Calculated properties

Experimentally, unstrained Li3Sb (β, Fm-3m) has a band gap of 1.25 eV. At the HSE06 hybrid DFT level, beta-lithium antimonide (biaxial ε_∥ = +1%, (001) plane) shows a theoretical electronic band gap of 1.1 eV.
According to PET-OMAD-S (machine-learned potential), PdPt₂In₃ in P3̄m1 has a V/N of 17 Å^3/atom.
At the DFT (PBEsol) level, YZrP₂ in R3̄m shows an E_f of -1.6 eV per atom.
According to r2SCAN+rVV10, H₂Ba₂SOI₂ in Cm (same cell size and shape as H₂Pb₂SOI₂) has a theoretical minimum direct energy gap of 3.150 eV.
According to CAM-B3LYP, Ga₂GeTe in I4̄2d (biaxial ε_∥ = +1%, (001) plane) has a V/N of 27 Å^3/atom.
At the r2SCAN+D3(BJ)-ATM level, Cd₂GeSe₄ in I4̄2m (remark: doubtful: it includes the strain energy of another functional's geometry) shows an E_f of -0.6 eV per atom.
According to r2SCAN meta-GGA, InGa₂Al₃As₄Sb₂ in Cm (-3% axial strain in the [100] direction) has a lowest ω_opt(Γ) (< 0 if imaginary) of 43.20 1/cm.
At the r2SCAN meta-GGA level, In₂Al₅As₆P in R3m shows a direction-averaged hole mass m_h (harmonic mean) of 0.296 mₑ.